First-principles data

LDA gives a hafnium dopant on a tantalum site (Hf_{Ta}) (site 2 of 2) in monoclinic TaSi₂C₃ [Cm, no. 8] (1 in 6) (remark: doubtful: it includes the strain energy of another functional's geometry) a substitution energy E_sub of -0.7 eV.
HSE06 gives tetragonal Ga₂ZnPdLa(100) surface [I4̄m2, no. 119] (8.7 Å film) a work function of 3.5 eV.
r2SCAN gives a neutral tungsten vacancy (V_{W}) in monoclinic Mo₃W [P2/m, no. 10] (32-atom cell) an average outward displacement of the defect's nearest neighbors of -0.012 Å and a largest displacement magnitude among host-lattice atoms of 0.036 Å.
PBEsol predicts that anatase HfO₂(110) surface (5.6 Å film) has a calculated E_gap of 3.9 eV. Experiment gives bulk HfO2 (amorphous) a band gap of 5.7 eV (electron energy loss spectroscopy).
LDA predicts that tetragonal TaTiMg [P4/nmm, no. 129] has an electronic DOS in a window of about ±0.4 eV centered on the Fermi energy of 0.989 states/eV per atom.
SOGGA gives tetragonal Lu₂SeS [P4/mmm, no. 123] an electronic DOS in a window of about ±0.4 eV centered on the Fermi energy of 0.397 states/eV per atom and a mixing energy relative to LuS and LuSe in the Fm3̄m structure of 29.50 meV per atom.
r2SCAN predicts that a neutral selenium vacancy (V_{Se}) (site 3 of 3) in a sheet of Pt₂Hf₂S₃Se₅ (36-atom cell) (remark: doubtful) has an EA of 5.5 eV.
PBEsol predicts that rhombohedral Al₄Cu₂Co [R3̄m, no. 166] (remark: without LO-TO splitting) has a top zone-centre optical mode of 349 1/cm.
r2SCAN gives the (100) surface of FeCoPtNi [I-4m2] (3.7 Å film) a net spin moment of 1.7 μ_B/atom.
LDA gives a sheet of monoclinic AsSe₂ [C2/m, no. 12] (1 layer) a VBM depth below vacuum of 5.0 eV.
rev-vdW-DF2 gives Ga substituting for Pt in Mg4Pt2PdAu [R-3m] (1 in 8) (remark: doubtful: it includes the strain energy of another functional's geometry) a substitution energy E_sub of 1.2 eV.
PBEsol gives a neutral tungsten vacancy (V_{W}) in rhombohedral Mo₇W [R3̄m, no. 166] (32-atom cell) (remark: doubtful) an electronic DOS in a window of about ±0.4 eV centered on the Fermi energy of 0.609 states/eV per atom.